Computed values

Crystal  Symmetry  Functional  Remark  Result  lab value
Mo6CeS8(21-31)  R-3  r2SCAN+rVV10  -  surface energy 0.99 J/m²  -
Sn3Ni3Li4Sb2O16  Cm  r2SCAN+U  -  gain of a spin spiral over the lowest collinear order 0.3 meV per magnetic atom  -
TeSe  P3121  HSE06  -  computed least direct gap 1.09 eV  Se0.5Te0.5 (alloy, P3121): optical gap = 0.75 eV (approximate, nominal composition, optical absorption)
V3Ca5O12  P2_12_12_1  r2SCAN+U  -  volume 14.1 Å³ per atom  -
ZrWN2  Pnma  r2SCAN  -  computed band gap 0.00 eV  -
Ni3CrSb4  P-3m1  r2SCAN  the magnetic order is undecided  net magnetic moment 0.46 μB per atom  -
Ag2CuPSe4  I-4  r2SCAN  -  density 5.57 g/cm³; energy above competing phases 13 meV/atom; cohesive energy 3.06 eV/atom  -
CsLiCl2  C2/c  r2SCAN  -  shear modulus 8 GPa; Young's modulus 20 GPa  -
minyulite (KAl2(PO4)2F·4H2O)  -  DD-r2SCANH  -  computed band gap 9.77 eV  -
AuLiS  Fddd  r2SCAN  -  formation energy -0.83 eV per atom  -
pyrite-type osmium disulfide  -  r2SCAN  -  computed band gap 0.14 eV  optical gap = 2.0 eV (pyrite, polycrystal)
CuAu-I-type GaSb0.5As0.5  -  r2SCAN  -  net magnetic moment 0.00 μB per atom  -
Ce2Ni5Ga5  Pmmm  r2SCAN  -  volume 15.4 Å³ per atom  -
orthorhombic perovskite barium metaplumbate  -  r2SCAN  -  formation energy -1.92 eV per atom  -
BaZnO2 (barium zincate)  P3_121  r2SCAN+rVV10  -  shear modulus 36 GPa; Young's modulus 97 GPa  -
Y4Au2O  I4/mmm  r2SCAN  -  formation energy -1.44 eV per atom  -